Simulation summary

crystal & space group & functional & remark & result \\
\hline
YTiO3F & C2/m & DFT-r2SCAN & - & r2SCAN phonon thermal conductivity in the a direction at 300 K from Boltzmann transport theory 3.83 W/m-K; lattice thermal conductivity along the b axis at 300 K (BTE, r2SCAN) 6.10 W/m-K; phonon thermal conductivity along the c axis at 300 K from r2SCAN Boltzmann transport calculations 3.08 W/m-K; r2SCAN BTE mean free path Λ50 at 50% thermal conductivity accumulation at 300 K 22.3 nm; average LTC at 300 K excluding isotope scattering, from r2SCAN Boltzmann transport calculations 4.22 W/m-K; proportion of heat-carrying phonon scattering due to four-phonon interactions in an r2SCAN BTE calculation at 300 K 7.0 % \\
Ba2MgO3 & No. 15 & DFT-r2SCAN & - & r2SCAN phonon thermal conductivity in the a direction at 300 K from Boltzmann transport theory 2.20 W/m-K; lattice thermal conductivity along the b axis at 300 K (BTE, r2SCAN) 1.79 W/m-K; phonon thermal conductivity along the c axis at 300 K from r2SCAN Boltzmann transport calculations 2.18 W/m-K; r2SCAN BTE mean free path Λ50 at 50% thermal conductivity accumulation at 300 K 27.0 nm; average LTC at 300 K excluding isotope scattering, from r2SCAN Boltzmann transport calculations 2.06 W/m-K; proportion of heat-carrying phonon scattering due to four-phonon interactions in an r2SCAN BTE calculation at 300 K 9.6 % \\
Cs2CuVTe3S & No. 2 & DFT-r2SCAN & - & r2SCAN phonon thermal conductivity in the a direction at 300 K from Boltzmann transport theory 0.37 W/m-K; lattice thermal conductivity along the b axis at 300 K (BTE, r2SCAN) 0.21 W/m-K; phonon thermal conductivity along the c axis at 300 K from r2SCAN Boltzmann transport calculations 0.16 W/m-K; r2SCAN BTE mean free path Λ50 at 50% thermal conductivity accumulation at 300 K 2.9 nm; average LTC at 300 K excluding isotope scattering, from r2SCAN Boltzmann transport calculations 0.24 W/m-K; proportion of heat-carrying phonon scattering due to four-phonon interactions in an r2SCAN BTE calculation at 300 K 16.5 % \\
TmHO & P21/c & DFT-r2SCAN & - & r2SCAN phonon thermal conductivity in the a direction at 300 K from Boltzmann transport theory 14.19 W/m-K; lattice thermal conductivity along the b axis at 300 K (BTE, r2SCAN) 25.15 W/m-K; phonon thermal conductivity along the c axis at 300 K from r2SCAN Boltzmann transport calculations 28.55 W/m-K; r2SCAN BTE mean free path Λ50 at 50% thermal conductivity accumulation at 300 K 98.3 nm; average LTC at 300 K excluding isotope scattering, from r2SCAN Boltzmann transport calculations 22.91 W/m-K; proportion of heat-carrying phonon scattering due to four-phonon interactions in an r2SCAN BTE calculation at 300 K 3.1 % \\
BaLa2CoS5 & No. 140 & DFT-r2SCAN & without scattering by spins & r2SCAN phonon thermal conductivity in the a direction at 300 K from Boltzmann transport theory 1.53 W/m-K; lattice thermal conductivity along the b axis at 300 K (BTE, r2SCAN) 1.53 W/m-K; phonon thermal conductivity along the c axis at 300 K from r2SCAN Boltzmann transport calculations 1.52 W/m-K; average LTC at 300 K excluding isotope scattering, from r2SCAN Boltzmann transport calculations 1.53 W/m-K; largest eigenvalue of κ_lat (r2SCAN, phonon BTE, T = 300 K) 1.53 W/m-K \\
Ba3Ru2O10 & No. 2 & DFT-r2SCAN & without scattering by spins & r2SCAN phonon thermal conductivity in the a direction at 300 K from Boltzmann transport theory 1.27 W/m-K; lattice thermal conductivity along the b axis at 300 K (BTE, r2SCAN) 1.46 W/m-K; phonon thermal conductivity along the c axis at 300 K from r2SCAN Boltzmann transport calculations 1.43 W/m-K; average LTC at 300 K excluding isotope scattering, from r2SCAN Boltzmann transport calculations 1.37 W/m-K; largest eigenvalue of κ_lat (r2SCAN, phonon BTE, T = 300 K) 1.51 W/m-K \\
Ag2CdGeS4 & Pna21 & DFT-r2SCAN & - & r2SCAN phonon thermal conductivity in the a direction at 300 K from Boltzmann transport theory 0.46 W/m-K; lattice thermal conductivity along the b axis at 300 K (BTE, r2SCAN) 0.51 W/m-K; phonon thermal conductivity along the c axis at 300 K from r2SCAN Boltzmann transport calculations 0.56 W/m-K; r2SCAN BTE mean free path Λ50 at 50% thermal conductivity accumulation at 300 K 30.8 nm; average LTC at 300 K excluding isotope scattering, from r2SCAN Boltzmann transport calculations 0.51 W/m-K; proportion of heat-carrying phonon scattering due to four-phonon interactions in an r2SCAN BTE calculation at 300 K 22.9 % \\
YIn11N12 & No. 156 & r2SCAN+rVV10 & without scattering by electrons; metallic, and in good metals electrons carry most of the heat; the lattice part leaves out scattering by electrons, so may be too high & r2SCAN phonon thermal conductivity in the a direction at 300 K from Boltzmann transport theory 59.74 W/m-K; lattice thermal conductivity along the b axis at 300 K (BTE, r2SCAN) 59.74 W/m-K; phonon thermal conductivity along the c axis at 300 K from r2SCAN Boltzmann transport calculations 30.95 W/m-K; average LTC at 300 K excluding isotope scattering, from r2SCAN Boltzmann transport calculations 50.54 W/m-K; largest eigenvalue of κ_lat (r2SCAN, phonon BTE, T = 300 K) 59.74 W/m-K \\